Simulation summary

SrSi₇N₁₀ [Pc, No. 7] | DFT (r2SCAN) (remark: signs depend on the cell's orientation) | electro-optic tensor element r33: 1.98 pm/V | electro-optic tensor element r13: 1.55 pm/V | electro-optic tensor element r31: 0.90 pm/V | electro-optic tensor element r11: 0.89 pm/V | electro-optic tensor element r23: 0.61 pm/V | electro-optic tensor element r21: 0.34 pm/V
SrCaFe(PO4)2 [P-1] | r2SCAN+U and HSE06 | ε∞: 2.81 | ionic part of the relative permittivity: 5.82 | real part of the refractive index: 1.67 | birefringence Δn: 0.028 | reflectance in the transparent region below the gap: 0.064 | electronic contribution to the polarizability: 14.8 Å³ per formula unit
GeAs₄Se₈ [F4̄3m, No. 216] | r2SCAN+rVV10 and r2SCAN | Frohlich constant for electrons: 0.441 | polaron binding energy E_pol (electron): 9.2 meV | polaronic electron mass: 0.20 mₑ | hole Fröhlich parameter αh: 0.805 | hole-polaron binding energy Eb: 17 meV | hole polaron effective mass: 0.68 mₑ
Sr₂PdO₃ [Immm, No. 71], positive charge carriers (holes) | HSE06+SOC | Seebeck coefficient α for a doping density of 1e+18/cm³ at 300 K: 708 μV/K | Seebeck coefficient α for a doping density of 1e+19/cm³ at 300 K: 510 μV/K | Seebeck coefficient α for a doping density of 1e+20/cm³ at 300 K: 314 μV/K | Seebeck coefficient α for a doping density of 1e+21/cm³ at 300 K: 134 μV/K
Sr₂CrSbO₆ [C2/m, No. 12] | hybrid DFT (HSE06) | ε∞: 4.03 | real part of the refractive index: 2.01 | birefringence Δn: 0.012 | reflectance in the transparent region below the gap: 0.112 | electronic contribution to the polarizability: 14.7 Å³ per formula unit
Y₂MgPdO₆ [P2₁/c, No. 14] | DFT (r2SCAN) | frequency of the most intense IR-active phonon: 472 1/cm | intensity of the strongest IR band: 943 km/mol | total intensity of the IR-active modes: 7389 km/mol | highest longitudinal-optic (LO) polar mode frequency: 688 1/cm
TiV₂O₇ [Pa3̄, No. 205] | DFT (r2SCAN) | vibrational Helmholtz energy A_vib at 50 K: 73 meV/atom | vibrational Helmholtz energy A_vib at 100 K: 71 meV/atom | vibrational Helmholtz energy A_vib at 200 K: 61 meV/atom | vibrational Helmholtz energy A_vib at 298 K: 43 meV/atom | vibrational Helmholtz energy A_vib at 600 K: -46 meV/atom | vibrational Helmholtz energy A_vib at 1000 K: -217 meV/atom
inverse spinel CuGa₂O₄ [Imma, No. 74], 300 K | DFT (r2SCAN) | phononic part of the thermal conductivity: 23 W/m·K | kL (no isotope scattering): 23 W/m·K | phonon thermal conductivity κph in grains of size 100 nm: 10 W/m·K | lattice thermal diffusivity αL: 7.5 mm²/s | isochoric heat capacity per unit volume: 3.08 MJ/(m³ K) | Cv-weighted anharmonic phonon linewidth as % of frequency: 1.3
wurtzite-stannite Cu₂ZnSnS₄ | DFT (r2SCAN) | energy of the nonpolar reference structure relative to the polar phase: 177 meV/atom
K₃PuO₄(OH)₂·2H₂O [P2₁/c, No. 14] | DFT (r2SCAN) | vibrational Helmholtz energy A_vib at 50 K: 140 meV/atom | vibrational Helmholtz energy A_vib at 100 K: 138 meV/atom | vibrational Helmholtz energy A_vib at 200 K: 127 meV/atom | vibrational Helmholtz energy A_vib at 298 K: 111 meV/atom | vibrational Helmholtz energy A_vib at 600 K: 29 meV/atom | vibrational Helmholtz energy A_vib at 1000 K: -126 meV/atom
BaCa2Bi2 [P-3m1], electrons | HSE06+SOC | Seebeck coefficient α for a doping density of 1e+18/cm³ at 600 K: -620 μV/K | Seebeck coefficient α for a doping density of 1e+19/cm³ at 600 K: -423 μV/K | Seebeck coefficient α for a doping density of 1e+20/cm³ at 600 K: -231 μV/K | Seebeck coefficient α for a doping density of 1e+21/cm³ at 600 K: -74 μV/K
BaAg₂TiF₈ [P2/m, No. 10], positive charge carriers (holes) | r2SCAN+SOC (remark: The holes are so heavy that they may hop rather than move in bands, which the calculation assumes) | peak relaxation-time-normalized power factor at 300 K: 7.8 ×10¹⁰ W/(m K² s) | peak relaxation-time-normalized power factor at 600 K: 5.4 ×10¹⁰ W/(m K² s) | peak relaxation-time-normalized power factor at 900 K: 4.0 ×10¹⁰ W/(m K² s)
Ba2LaIrO6 [R-3] | DFT (r2SCAN) | cell volume per atom: 16 A^3/atom
HfRuSi [P-62m] | DFT (r2SCAN) | minimum ruthenium–silicon bond distance d_min: 2.45 Å | minimum hafnium–silicon bond distance d_min: 2.71 Å
Li₂Cu₃(SeO₃)₂(SeO₄)₂ [C2/c, No. 15] | DFT (r2SCAN) | Li root mean square displacement (1D RMSD) at 298 K: 0.131 Å | Cu root mean square displacement (1D RMSD) at 298 K: 0.103 Å | Se root mean square displacement (1D RMSD) at 298 K: 0.094 Å | O root mean square displacement (1D RMSD) at 298 K: 0.116 Å
Sr₃CaSn₄O₁₂ [Pm, No. 6], 300 K | DFT (r2SCAN) | frequency ω at which the normalized cumulative κL reaches 50%: 65 1/cm | frequency ω at which the normalized cumulative κL reaches 90%: 258 1/cm
rhombohedral LaCoO₃ | r2SCAN+U | vibrational Helmholtz energy A_vib at 50 K: 60 meV/atom | vibrational Helmholtz energy A_vib at 100 K: 59 meV/atom | vibrational Helmholtz energy A_vib at 200 K: 49 meV/atom | vibrational Helmholtz energy A_vib at 298 K: 32 meV/atom | vibrational Helmholtz energy A_vib at 600 K: -59 meV/atom | vibrational Helmholtz energy A_vib at 1000 K: -236 meV/atom
RbLiCrO4 [P31c] | DFT (r2SCAN) | maximum thickness-shear electromechanical coupling coefficient k²: 4.2 % | maximum e31,f of a clamped film: 0.24 C m⁻² | max. energy harvesting FoM: 1.2 GPa
MgZn2O3 [Cc], holes | r2SCAN+SOC | Seebeck coefficient α for a doping density of 1e+18/cm³ at 600 K: 799 μV/K | Seebeck coefficient α for a doping density of 1e+19/cm³ at 600 K: 601 μV/K | Seebeck coefficient α for a doping density of 1e+20/cm³ at 600 K: 404 μV/K | Seebeck coefficient α for a doping density of 1e+21/cm³ at 600 K: 214 μV/K
Ge5Te6 [R-3m] | r2SCAN+rVV10 (remark: without LO-TO splitting) | top zone-centre optical mode: 199 1/cm
CaSiP2 [P41212] | DFT (r2SCAN) | enthalpy of formation: -0.8 eV atom⁻¹
MgSeO4 [Cmcm], electrons | r2SCAN+SOC | Seebeck coefficient α for a doping density of 1e+18/cm³ at 300 K: -410 μV/K | Seebeck coefficient α for a doping density of 1e+19/cm³ at 300 K: -219 μV/K | Seebeck coefficient α for a doping density of 1e+20/cm³ at 300 K: -73 μV/K
OsSb2 [Pnnm], at 300 K | DFT (r2SCAN) | κL,a: 25 W/m·K | b-axis lattice thermal conductivity: 27 W/m·K | lattice thermal conductivity κl in the c direction: 24 W/m·K
PrP₅ [P2₁/m, No. 11] | DFT (r2SCAN) | highest longitudinal-optic (LO) polar mode frequency: 478 1/cm